DFT results

Within DFT-PBEsol, the band of the rock of CH3 bonded to Si (mixed with the antisymmetric Si-C stretch of CH3 bonded to Si; the 3rd highest in wavenumber of 3 such; one mode per cell) at the reacting site after the step O-H* + SiMe3(OEt) → O-SiMe2(OEt)* + CH4 on α-cristobalite SiO2(101) slab bearing 4.9 single silanols (≡Si-OH) per square nanometer of surface (cell area 1.6 nm²) (remark: not checked against measurements; the product may have lower forms) is found to have an I_IR per cell (E ⊥ surface) of 0.3 km/mol.